{"formula": "oxygen vacancy near the a-HfO2/a-InGa3Zn2O8 interface", "case": "1.7 Å from interface 2 in a-InGa3Zn2O8, coordinated by 2 Ga, 1 In and 1 Zn", "xc": "HSE06", "remark": "one site in one model; a metastable level; the glass itself may hold the carrier; includes a wider rearrangement of the stack; not converged with the cell's size; this method missed its lab check", "transition level above valence band of amorphous InGa3Zn2O8 (+1/0) [eV]": 2.27, "transition level below conduction band of amorphous InGa3Zn2O8 (+1/0) [eV]": 0.59, "transition level above valence band of amorphous HfO2 (+1/0) [eV]": 2.16, "transition level below conduction band of amorphous HfO2 (+1/0) [eV]": 3.40}